{"compound": "cementite (triiron carbide)", "space_group": "Pnma", "lab value": "saturation moment per atom 1.2 μB (cementite, 291 K, average per Fe atom at 18 C)", "method": "RPBE", "magnetic moment [Bohr magnetons per atom]": 1.46}
{"compound": "Heusler Ni2VSn", "method": "r2SCAN+rVV10", "remark": "in its own antiferromagnetic order", "magnetic moment [Bohr magnetons per atom]": 0.00}
{"compound": "copper iron diselenide (CuFeSe2)", "space_group": "P-42m", "method": "vdW-DF2", "remark": "in its own antiferromagnetic order", "magnetic moment [Bohr magnetons per atom]": 0.00}
{"compound": "uranous oxide (UO2)", "space_group": "Fm-3m", "method": "revPBE", "magnetic moment [Bohr magnetons per atom]": 0.67}